Formula, Space group, System, Functional, Remark, Result
4H-SiC, -, "Sc_Si–Si_C center, 4H, Q = +3, Si–C bonds of 1.88–1.89 Å (4 bonds) at the Si site and 1.89 Å (4 bonds) at the C site", r²SCAN, such values missed their lab check; the frozen core may make Si's shifts 10 to 20% too large, "defect-induced change in the 2p binding energy of one silicon atom 1.6 Å from the center of the defect (initial-state model, relative to the perfect crystal) 2.07 eV; mean initial-state Si 2p binding energy shift of 2 atoms at 2.9 Å from the defect centre, relative to the pristine crystal 1.15 eV; mean initial-state Si 2p binding energy shift of 2 atoms at 3.0 Å from the defect centre, relative to the pristine crystal 1.31 eV; defect-induced change in the 2p binding energy of one silicon atom 3.1 Å from the center of the defect (initial-state model, relative to the perfect crystal) 0.59 eV; mean initial-state Si 2p binding energy shift of 2 atoms at 3.6 Å from the defect centre, relative to the pristine crystal 1.48 eV; defect-induced change in the 2p binding energy of one silicon atom 3.7 Å from the center of the defect (initial-state model, relative to the perfect crystal) 1.54 eV"
HfSiO4, I41/amd, "Si on Hf's site next to interstitial H, charge -1", r²SCAN, such values missed their lab check; the frozen core may make Si's shifts 10 to 20% too large, "defect-induced change in the 2p binding energy of one silicon atom 0.7 Å from the center of the defect (initial-state model, relative to the perfect crystal) -0.02 eV; silicon 2p initial-state core-level shift (CLS) in binding energy with respect to the pristine crystal, for the one atom with the lower value among 2 inequivalent types 3.0 Å from the center of the defect -0.76 eV; initial-state Si 2p core-level binding energy shift relative to the pristine crystal for an atom 3.0 Å from the defect center (higher value of 2 inequivalent site types at that distance) -0.17 eV; defect-induced change in the 2p binding energy of one silicon atom 3.6 Å from the center of the defect (initial-state model, relative to the perfect crystal) 0.17 eV; defect-induced change in the 2p binding energy of one silicon atom 3.7 Å from the center of the defect (initial-state model, relative to the perfect crystal) -0.85 eV; defect-induced change in the 2p binding energy of one silicon atom 3.8 Å from the center of the defect (initial-state model, relative to the perfect crystal) -0.85 eV"
low quartz (SiO2), -, "C_O–Li_i center, charge state -1", r²SCAN, such values missed their lab check, "defect-induced change in the 2p binding energy of one silicon atom 5.1 Å from the center of the defect (initial-state model, relative to the perfect crystal) -0.06 eV; defect-induced change in the 1s binding energy of one oxygen atom 5.2 Å from the center of the defect (initial-state model, relative to the perfect crystal) -1.24 eV"